Simulation summary

1. SrSb2O6(10-12)/Si(100) interface: r2SCAN+rVV10 with HSE06 band edges valence offset (film less substrate) -3.93 eV, conduction offset (film less substrate) -0.193 eV
2. LiBr(100)/Cu2ZnSnS4(001), lattice match 2: r2SCAN+rVV10 work of separation 0.524 J/m², shortest distance across 2.57 Å, interface dipole -0.855 eV
3. BeF2(10-11)/RbCaF3(110) interface, lattice match 3: r2SCAN+rVV10 with HSE06 band edges valence offset (film less substrate) -1.59 eV, conduction offset (film less substrate) 0.754 eV
4. Hg7CdGa16O32 [P-43m]: an estimate of the branch point (r2SCAN+rVV10) height of the branch point above the valence-band top 2.55 eV
5. rhombohedral GeTe(11-20)/MgTe2(100) interface: r2SCAN+rVV10 with HSE06 band edges valence offset (film less substrate) 0.699 eV, conduction offset (film less substrate) -0.338 eV
6. InGaN (25% In)/AlGaN (56.25% Al), coherently strained to (10−10)-oriented GaN: HSE06+SOC (remark: this method failed a lab check: barrier for holes) hole barrier from the first layer into the second 0.551 eV
7. In(101) on SrSnO3(001): r2SCAN+rVV10 with HSE06 band edges (remark: this method failed a lab check: a barrier's change between two metals on one substrate) electron barrier 0.452 eV, hole barrier 3.12 eV
8. Cs2HgO2(001)/rhombohedral GeTe(11-20): r2SCAN+rVV10 work of separation 0.249 J/m², shortest distance across 3.70 Å, interface dipole -1.35 eV
9. rhombohedral CuAlO2(01-12)/Zn2SnO4(010) [spinel (110)]: r2SCAN+rVV10 work of separation 1.38 J/m², shortest distance across 1.85 Å, interface dipole -0.132 eV
10. TiN(100)/KSmS2(10-14): r2SCAN+rVV10 shortest distance across 2.71 Å, interface dipole 0.104 eV
11. Pb deposited on Cd2SeTe(001): r²SCAN interface energy 0.294 J/m²
12. BaNbO3(100)/Bi(01-12), lattice match 2: r2SCAN+rVV10 work of separation 0.918 J/m², shortest distance across 3.49 Å, contact potential -1.89 eV
13. Na5Mg6Zn4Al5S20 [Pc]: r²SCAN volume 22 Å³/atom
14. cementite-type Pd3P (111) surface: r²SCAN surface energy 1.2 J/m2
15. Im-3m W(100) on P-6m2 WN(10-10): r2SCAN+rVV10 work of separation 4.11 J/m², shortest distance across 2.03 Å, contact potential -0.649 eV
16. Sr2PdO3(101)/BaZnO2(10-10): r2SCAN+rVV10 work of separation 1.61 J/m², shortest distance across 1.89 Å, interface dipole -2.26 eV
17. B13CN [P21/m]: r2SCAN+rVV10 formation energy -0.3 eV/atom
18. WSeS on WS2: r2SCAN+rVV10 with HSE06 band edges electron barrier from the lower sheet into the upper -0.193 eV
19. Ca deposited on AlP(110): r²SCAN interface energy -1.96 J/m²
20. Pmmn Ag3Sn(100) on Fm-3m SrO(100): r2SCAN+rVV10 shortest distance across 2.13 Å, interface dipole 1.81 eV
21. YScO3 [R-3]: r²SCAN theoretical least direct gap 5.12 eV
22. hexagonal CuAlO2(10-10)/Bi2GeTe4(0001) interface: r2SCAN+rVV10 with HSE06 band edges valence offset (film less substrate) -0.946 eV, conduction offset (film less substrate) 2.21 eV
23. In0.0625Ga0.9375As0.5625Sb0.4375/Al0.75Ga0.25As0.5Sb0.5, coherently strained to (001)-oriented InP: HSE06+SOC electron barrier from the first layer into the second 0.575 eV, hole barrier from the first layer into the second 0.334 eV, theoretical first layer's gap 0.648 eV, theoretical second layer's gap 1.56 eV
24. SiGe (81.25% Ge)/SiGe (6.25% Ge), coherently strained to (001)-oriented Si0.5Ge0.5: HSE06+SOC electron barrier from the first layer into the second -0.564 eV, hole barrier from the first layer into the second 0.561 eV, theoretical first layer's gap 0.812 eV, theoretical second layer's gap 0.809 eV
25. SrF2(110)/SrY2O4(001), lattice match 2: r2SCAN+rVV10 work of separation 0.902 J/m², shortest distance across 2.28 Å, interface dipole -1.40 eV
26. TeO3 [R32], carriers: electrons: HSE electron mass in HSE06, in the lightest direction 0.34 mₑ, electron mass in HSE06, in the heaviest direction 0.51 mₑ, assured density-of-states mass of the electrons in HSE06 0.37 mₑ, complexity factor of the electrons in HSE06 1, assured complexity factor of the electrons in HSE06 1, least vertical distance from the electrons' band to the next, near its edge, in HSE06 0.81 eV
27. fcc Co(111)/InF3(0001): r2SCAN+rVV10 shortest distance across 2.01 Å, interface dipole -0.622 eV
28. Ta(111)/1L-MoTe2 contact: r2SCAN+rVV10 with HSE06 band edges (remark: this method failed a lab check: a barrier's change between two contacts, against spectra) electron barrier 0.652 eV, hole barrier 0.724 eV
29. tetragonal GeO2(110)/CuGaSe2(101): r2SCAN+rVV10 work of separation 0.787 J/m², shortest distance across 1.96 Å, interface dipole 0.601 eV
30. Fm-3m CdF2(110) on I-42d CuGaSe2(110): r2SCAN+rVV10 with HSE06 band edges valence offset (film less substrate) -4.06 eV, conduction offset (film less substrate) -0.202 eV
31. TiCoB3 [Cmcm]: r²SCAN formation energy -0.8 eV/atom
32. Mo(110)–HfSiO4(100) interface: r2SCAN+rVV10 spacing 1.97 Å